Calculated properties

hydroxylated α-Al2O3(0001), with 15.3 bridging OH per nm², C atom (in a molecule with no bond to the surface; bonded to 2 H, O and C; one of 3 alike) of intact adsorbed (3-aminopropyl)triethoxysilane, coverage 0.73 per nm²
functional: HSE06 ΔSCF on r²SCAN+rVV10 geometries
remark: not checked against measurements
core-level C 1s binding-energy shift (relative to C bonded to 2 H, O and C in gaseous APTES): -0.49 eV

(101) face of alpha-cristobalite SiO2 carrying 4.9 hydroxyls per square nanometre as single silanols, C atom (in C7H19HfN2O; bonded to 3 H and N; 3.1 Å above the adsorbate-free surface's top heavy atom) of the adsorbed product of the step O-Hf(NEtMe)3* + MeOH → O-Hf(NEtMe)2(OMe)* + HNEtMe (earlier: Hf(NEtMe)4 binds at O-H and loses NEtMe as HNEtMe), coverage 0.61 per nm²
functional: PBEsol ΔSCF on r²SCAN+rVV10 geometries
remark: not checked against measurements; the product may have lower forms
core-level C 1s binding-energy shift relative to C bonded to 3 H and N in gaseous Hf(NEtMe)4, a mean over 4 such atoms: 0.30 eV

Ge(100)-p(2×2) (clean, buckled dimers), C atom (in C2H5; bonded to 3 H and C) of reacted GaEt3 (split into C4H10Ga (on Ge) and C2H5 (on Ge)), coverage 0.78 per nm²
functional: HSE06 ΔSCF on r²SCAN+rVV10 geometries
remark: not checked against measurements; other products may be lower
shift in carbon 1s binding energy from that of carbon bonded to 3 H and one C in gaseous triethylgallium (TEG): -0.97 eV

pristine Cu(110), C atom (in C2H5Zn; bonded to 3 H and C) of the adsorbed product of the step ZnEt2 → ZnEt* + Et*, coverage 0.93 per nm²
functional: RPBE ΔSCF on r²SCAN+rVV10 geometries
remark: not checked against measurements; the product may have lower forms
C 1s core-level shift vs. C bonded to 3 H and C in gaseous DEZ (adsorbate-free surface work function added): -1.73 eV

bare anatase TiO2(101), C atom (bonded to 2 H, C and S) of intact adsorbed BuSH, coverage 0.86 per nm²
functional: PBEsol ΔSCF on r²SCAN+rVV10 geometries
remark: not checked against measurements
core-level C 1s binding-energy shift (relative to C bonded to 2 H, C and S in gaseous BuSH): -0.46 eV

Ru(0001) fully covered with fcc-site H, C atom (bonded to 2 H, C and Si) of intact adsorbed (3-aminopropyl)triethoxysilane, coverage 0.63 per nm²
functional: RPBE ΔSCF on r²SCAN+rVV10 geometries
remark: not checked against measurements; at best metastable, as a reacted form is lower; the hole is probably overscreened in this small cell
core-level C 1s binding-energy shift (relative to C bonded to 2 H, C and Si in gaseous APTES, after adding the adsorbate-free surface's work function): 0.06 eV

a-InGaZnO4 (6.9 OH/nm²), C atom (in CH3Ga; bonded to 3 H and Ga) of the adsorbed product of the step O-H* + O-GaMe2* → (O)2GaMe* + CH4 (earlier: GaMe3 binds at O-H and loses Me as CH4), coverage 0.86 per nm²
functional: r²SCAN ΔSCF on r²SCAN+rVV10 geometries
remark: not checked against measurements; one small patch, and a learned potential made the glass; the surface is metastable, as it has a lower form; the product may have lower forms
ΔE_B(C 1s) relative to gas-phase TMGa (C bound to 3 H and Ga): -0.91 eV
C 1s initial-state shift with respect to C bound to 3 H and Ga in the gas-phase GaMe3 molecule: 0.15 eV
screening contribution to the C 1s CLS relative to gas-phase trimethylgallium (C bonded to 3 H and Ga): -1.06 eV

p(2×2) asymmetric-dimer phase of clean Si0.5Ge0.5(100), C atom (bonded to H and 2 C; one of 5 alike) of intact adsorbed aniline, coverage 0.82 per nm²
functional: PBEsol ΔSCF on r²SCAN+rVV10 geometries
remark: not checked against measurements; one random arrangement of the alloy; less sure, as electrons probably drifted into a level that the hole pulls down
C 1s XPS chemical shift vs. C bonded to H and 2 C in gaseous aniline, mean of 5 such atoms: 0.09 eV

pristine W(110), C atom (in C12H30MoN4; bonded to 3 H and C; one of 6 alike) of reacted Mo(NtBu)2(NMe2)2 (split into C10H24MoN3 (on W) and C2H6N (on W)), coverage 0.67 per nm²
functional: RPBE ΔSCF on r²SCAN+rVV10 geometries
remark: not checked against measurements; other products may be lower
core-level C 1s binding-energy shift (relative to C bonded to 3 H and C in gaseous Mo(NtBu)2(NMe2)2, after adding the adsorbate-free surface's work function): -0.80 eV

bare (100) face of MgO, C atom (bonded to 3 H and C; one of 2 alike) of intact adsorbed acetylacetone (enol), coverage 0.71 per nm²
functional: PBEsol ΔSCF on r²SCAN+rVV10 geometries
remark: not checked against measurements; at best metastable, as a reacted form is lower
C 1s core-level shift relative to C bonded to 3 H and C in gas-phase Hacac, averaged over 2 such atoms: -0.64 eV

monoclinic HfO2 (P21/c), C on O's site next to interstitial Li, charge +1, on the O site with 4 Hf at 2.14 to 2.25 Å, atom: C with 1 O at 1.63 Å, 4 Hf at 2.13 to 2.33 Å and 1 Li at 2.26 Å, part of the defect
functional: PBEsol ΔSCF on r²SCAN geometries
remark: such values missed their lab check
C 1s XPS chemical shift vs. interstitial C (q = +4): -8.43 eV

distorted form of the adsorbate-free c-TaN(100) surface, C atom (bonded to H and 2 C, and to Ta of the surface; C-C 1.39 to 1.52 Å, C-surface Ta 2.47 Å) of intact adsorbed Ru(EtCp)2, coverage 0.65 per nm²
functional: PBEsol ΔSCF on r²SCAN+rVV10 geometries
remark: not checked against measurements; the thin slab distorts; the surface is metastable, as it has a lower form; a lower magnetic state wasn't used; partly dissociated, with a bond stretched by over 18%; the slab is probably too thin, so it may be 0.4 eV off; a bond of the surface opens
C 1s core-level shift (CLS), vacuum-aligned by adding the adsorbate-free surface's work function, referenced to C bonded to H, 2 C and Ru in an isolated Ru(EtCp)2 molecule (heavy-neighbour distances 1.43, 1.43 and 2.18 Å): -2.34 eV

hydroxylated wurtzite ZnO(10-10) with 3.0 terminal OH, 3.0 bridging OH and 3.0 H2O per nm², C atom (in C4H10AlO; bonded to 3 H and Al) of the adsorbed product of the step O-H* + AlMe2(OiPr) → O-AlMe(OiPr)* + CH4, coverage 0.75 per nm²
functional: PBEsol ΔSCF on r²SCAN+rVV10 geometries
remark: not checked against measurements; the product may have lower forms
C 1s BE shift from the gas-phase DMAI value for C with bonds to 3 H and Al: -1.37 eV

bare monoclinic-phase ZrO2 (-111) substrate, C atom (in C2H5; bonded to 2 H and C, and to Zr of the surface; C-C 1.52 Å, C-surface Zr 2.27 Å) of the adsorbed product of the step ZnEt* → Zn* + Et* (earlier: ZnEt2 dissociates at its bond to Et), coverage 0.75 per nm²
functional: r²SCAN ΔSCF on r²SCAN+rVV10 geometries
remark: not checked against measurements; the product may have lower forms
C 1s BE shift relative to C bonded to 3 H and C in isolated gas-phase DEZ: -2.78 eV
initial-state part of the C 1s shift (relative to C bonded to 3 H and C in gaseous ZnEt2): -0.73 eV
final-state effect on the C 1s BE shift relative to C bonded to 3 H and C in gaseous ZnEt2: -2.05 eV

(0001) face of beta-Si3N4 bearing 6.0 NH2 and 6.0 NH species per square nanometre, C atom (in C8H20N3W; bonded to 3 H and C; one of 6 alike) of the adsorbed product of the step N-W(NtBu)2(NMe2)* + NH3 → N-W(NtBu)2(NH2)* + HNMe2 (earlier: W(NtBu)2(NMe2)2 binds at N-H and loses NMe2 as HNMe2), coverage 0.67 per nm²
functional: HSE06 ΔSCF on r²SCAN+rVV10 geometries
remark: not checked against measurements; the product may have lower forms
core-level C 1s binding-energy shift (relative to C bonded to 3 H and C in gaseous W(NtBu)2(NMe2)2): -0.91 eV

Si(100)-(2×1) with two F atoms per dimer, one at each end, C atom (in C5H2F6O2; bonded to H and 2 C) of reacted hexafluoroacetylacetone (enol) (inserted into a surface Si-Si bond), coverage 0.85 per nm²
functional: PBEsol ΔSCF on r²SCAN+rVV10 geometries
remark: not checked against measurements; other products may be lower
C 1s CLS (ref. C bonded to H and 2 C in Hhfac gas): -1.42 eV

hydroxylated hexagonal La2O3(0001) surface at a coverage of 10.0 OH nm⁻², C atom (in C2H5Zn; bonded to 3 H and C) of the adsorbed product of the step O-H* + ZnEt2 → O-ZnEt* + C2H6, coverage 0.83 per nm²
functional: r²SCAN ΔSCF on r²SCAN+rVV10 geometries
remark: not checked against measurements; one of several forms of this termination; the surface is metastable, as it has a lower form; the product may have lower forms; a little less sure, as it converged slowly
C 1s BE shift relative to C bonded to 3 H and C in isolated gas-phase DEZ: -1.66 eV
final-state effect on the C 1s BE shift relative to C bonded to 3 H and C in gaseous ZnEt2: -0.95 eV

pristine Pt(111), C atom (in C5MoO5; bonded to O and Mo) of reacted Mo(CO)6 (split into C5MoO5 (on Pt) and CO (on Pt)), coverage 0.94 per nm²
functional: PBEsol ΔSCF on r²SCAN+rVV10 geometries
remark: not checked against measurements; other products may be lower; a charge-transfer final state, so the main line may lie higher
C 1s core-level shift (work function of the adsorbate-free surface added) with respect to C bound to O and Mo in gaseous molybdenum hexacarbonyl: -1.72 eV